* Sr5Mg6Hg4P10 (space group C2/m): r²SCAN largest principal effective mass of holes 0.99 m0, splitting between the top two valence bands at the VBM 0.01 eV, minimum CB to CB+1 separation ΔE_min around the CBM 0.06 eV, smallest energy separation to the next band among states near the valence band maximum 0.00 eV, energy separation between the CBM and the opposite-spin conduction band edge 0.00 eV, magnitude of the exchange splitting of the valence band edge 0.00 eV
* LiMnSb (space group P4/nmm): r²SCAN largest principal effective mass of holes 1.63 m0, splitting between the top two valence bands at the VBM 0.00 eV, minimum CB to CB+1 separation ΔE_min around the CBM 0.00 eV, smallest energy separation to the next band among states near the valence band maximum 0.00 eV
* mullite-type Bi2Ga4O9: r²SCAN largest principal effective mass of holes 13.09 m0, splitting between the top two valence bands at the VBM 0.08 eV, minimum CB to CB+1 separation ΔE_min around the CBM 0.71 eV, smallest energy separation to the next band among states near the valence band maximum 0.00 eV, energy separation between the CBM and the opposite-spin conduction band edge 0.00 eV, magnitude of the exchange splitting of the valence band edge 0.00 eV
* Y2Br3 (yttrium sesquibromide) (space group C2/m): r²SCAN largest principal effective mass of holes 47.94 m0, splitting between the top two valence bands at the VBM 0.48 eV, minimum CB to CB+1 separation ΔE_min around the CBM 0.01 eV, smallest energy separation to the next band among states near the valence band maximum 0.23 eV
* cubic perovskite thallium manganese chloride: r2SCAN+rVV10 largest principal effective mass of holes 2.56 m0, splitting between the top two valence bands at the VBM 0.00 eV, minimum CB to CB+1 separation ΔE_min around the CBM 0.14 eV, smallest energy separation to the next band among states near the valence band maximum 0.00 eV, energy separation between the CBM and the opposite-spin conduction band edge 0.00 eV, magnitude of the exchange splitting of the valence band edge 0.00 eV
* NbS2Br2 (space group C2/m): r²SCAN largest principal effective mass of holes 9.54 m0, splitting between the top two valence bands at the VBM 1.12 eV, minimum CB to CB+1 separation ΔE_min around the CBM 0.49 eV, smallest energy separation to the next band among states near the valence band maximum 0.78 eV, mean intralayer effective mass of holes with the r²SCAN functional 4.13 m0
* CuPt-ordered InGaAs2 (space group R3m): r2SCAN+rVV10 largest principal effective mass of holes 1.00 m0, splitting between the top two valence bands at the VBM 0.00 eV, minimum CB to CB+1 separation ΔE_min around the CBM 1.20 eV, smallest energy separation to the next band among states near the valence band maximum 0.00 eV, heavier-carrier mean m* 0.34 m0, e–h directional contrast 2.2
* AgHgScI6 (space group P312): r2SCAN+rVV10 largest principal effective mass of holes 1.36 m0, splitting between the top two valence bands at the VBM 0.09 eV, minimum CB to CB+1 separation ΔE_min around the CBM 0.80 eV, smallest energy separation to the next band among states near the valence band maximum 0.00 eV, largest effective mass of either carrier type along any direction 1.36 m0, max(m*_DOS,e, m*_DOS,h) 4.26 m0
* BaO (barium monoxide) (space group Cmcm): r²SCAN largest principal effective mass of holes 2.60 m0, splitting between the top two valence bands at the VBM 0.26 eV, minimum CB to CB+1 separation ΔE_min around the CBM 0.59 eV, smallest energy separation to the next band among states near the valence band maximum 0.14 eV, energy separation between the CBM and the opposite-spin conduction band edge 0.00 eV, magnitude of the exchange splitting of the valence band edge 0.00 eV
* cubic CABB: r2SCAN+rVV10 largest principal effective mass of holes 0.41 m0, splitting between the top two valence bands at the VBM 0.70 eV, minimum CB to CB+1 separation ΔE_min around the CBM 2.06 eV, smallest energy separation to the next band among states near the valence band maximum 0.60 eV, largest effective mass of either carrier type along any direction 0.41 m0, max(m*_DOS,e, m*_DOS,h) 1.09 m0
* Ga4Te7Cl2 (space group P2/m): r2SCAN+rVV10 largest principal effective mass of holes 6.26 m0, splitting between the top two valence bands at the VBM 0.48 eV, minimum CB to CB+1 separation ΔE_min around the CBM 0.15 eV, smallest energy separation to the next band among states near the valence band maximum 0.27 eV, energy separation between the CBM and the opposite-spin conduction band edge 0.00 eV, magnitude of the exchange splitting of the valence band edge 0.00 eV
* In2SiS4 (space group I222): r2SCAN+rVV10 largest principal effective mass of holes 3.00 m0, splitting between the top two valence bands at the VBM 1.02 eV, minimum CB to CB+1 separation ΔE_min around the CBM 0.70 eV, minimum vertical separation between the two highest valence bands near the VBM 1.00 eV
* LiMgBO3 (lithium magnesium borate) (space group C2/c): r²SCAN largest principal effective mass of holes 15.03 m0, splitting between the top two valence bands at the VBM 0.33 eV, minimum CB to CB+1 separation ΔE_min around the CBM 1.64 eV, smallest energy separation to the next band among states near the valence band maximum 0.04 eV, energy separation between the CBM and the opposite-spin conduction band edge 0.00 eV, magnitude of the exchange splitting of the valence band edge 0.00 eV
* brucite (magnesium dihydroxide): r2SCAN+rVV10 largest principal effective mass of holes 4.93 m0, splitting between the top two valence bands at the VBM 0.00 eV, minimum CB to CB+1 separation ΔE_min around the CBM 3.84 eV, smallest energy separation to the next band among states near the valence band maximum 0.00 eV, mean in-plane effective mass of holes m_h* 3.57 m0
* Ag2ZnSiO4 (space group Pc): r²SCAN largest principal effective mass of holes 12.6 m0, splitting between the top two valence bands at the VBM 0.04 eV, minimum CB to CB+1 separation ΔE_min around the CBM 3.27 eV, smallest energy separation to the next band among states near the valence band maximum 0.00 eV
* Tl6Si2O7 (space group R-3): r²SCAN largest principal effective mass of holes 3.16 m0, splitting between the top two valence bands at the VBM 0.24 eV, minimum CB to CB+1 separation ΔE_min around the CBM 0.58 eV, smallest energy separation to the next band among states near the valence band maximum 0.08 eV